DFT results

Within DFT-r2SCAN, intermetallic Ta₃Cr₅ (space group P4/mmm) is found to have an energy of formation of 0.17 eV/atom.

Within RPA@r2SCAN, niobium molybdenum carbide (NbMoC₂) (space group P-62m) is found to have an energy of formation of -0.18 eV/atom.

Nb₅C₄N (space group R-3m) was studied in DFT-PBEsol, where its energy of formation equals -0.75 eV/atom.

Within LAK, magnesium vanadium oxide (Mg₂VO₃) (space group Immm) (remark: doubtful: it includes the strain energy of another functional's geometry) is found to have an energy of formation of -2.79 eV/atom.

Within revTPSS, VWCN (space group P3m1) (remark: doubtful: it includes the strain energy of another functional's geometry) is found to have an energy of formation of -0.43 eV/atom.

Hf2Ti2NbN5 (space group R-3m) was studied in DFT-PBEsol, where its energy of formation equals -1.74 eV/atom.

gold silver sulfide (AuAg₂S₂) (space group C2/m) was studied in DFT (LDA) (remark: doubtful: it includes the strain energy of another functional's geometry), where its energy of formation equals 0.01 eV/atom.

magnesium lithium phosphide (MgLi₄P₂) (space group Cmmm) was studied in DFT (LDA), where its energy of formation equals -0.37 eV/atom.